First-principles data

hybrid DFT (HSE06) gives the (110) fergusonite gadolinium tantalate surface [C2/c] (GdO termination above O, from the bulk band edges) an ionization potential of 6.22 eV.
r2SCAN with HSE06 band edges predicts that hydrogen at an interstitial site (H$_\text{i}$) in beta-RbNdMo$_2$O$_8$ (at the allowed chemical potentials that minimize its formation energy) has a formation energy with Fermi level at valence band top (charge +1) of -2.16 eV, a formation energy with Fermi level at valence band top (charge 0) of 1.77 eV and a formation energy with Fermi level at valence band top (charge -1) of 6.25 eV.